First-principles data

At the DFT-PBE level, the (100) surface of TiSi (space group Cmmm) (film thickness 5.5 Å) shows an average nearest-neighbor distance ⟨dNN⟩ of 2.639 Å, a height difference between the highest and lowest nuclei in the film of 3.688 Å and a shortest interatomic contact of 2.630 Å.
At the DFT-PBEsol level, the (010) surface of ordered Sn0.5Ge0.5Te (space group Cm) (film thickness 4.3 Å) shows an average nearest-neighbor distance ⟨dNN⟩ of 2.805 Å, a height difference between the highest and lowest nuclei in the film of 2.254 Å and a shortest interatomic contact of 2.757 Å.
At the DFT-PBEsol level, the (110) surface of chalcopyrite AlCuTe2 (film thickness 6.4 Å) shows an average nearest-neighbor distance ⟨dNN⟩ of 2.549 Å, a height difference between the highest and lowest nuclei in the film of 4.880 Å and a shortest interatomic contact of 2.515 Å.
According to rev-vdW-DF2, a sheet of BN (space group Fmm2) (2-layer stack) has an average nearest-neighbor distance ⟨dNN⟩ of 1.451 Å, a thickness between the outermost atoms of 3.326 Å and a mean layer spacing of 3.325 Å.